Computed values

When Tl2NpI2Br4 (No. 12) is calculated with r²SCAN+rVV10, the electron effective mass m_n* (density of states) is 10 m₀, the effective DOS N_c (T = 300 K) is 8.5e+20 per cm³, the gap to the next-higher conduction band in the same spin channel is 0.03 eV, the m_h is 4.6 m₀, the density of states effective mass of holes is 4.3 m₀ and the N_v at 300 K is 2.3e+20 per cm³.

We ran DFT (r2SCAN) on InPa(BO3)2 (No. 15) and found that its electron effective mass m_n* (density of states) is 45 m₀, its effective DOS N_c (T = 300 K) is 7.5e+21 per cm³, its E_CB2 − E_CB1 is 0.00 eV, its m_h is 2.0 m₀, its density of states effective mass of holes is 2.1 m₀ and its N_v at 300 K is 7.4e+19 per cm³.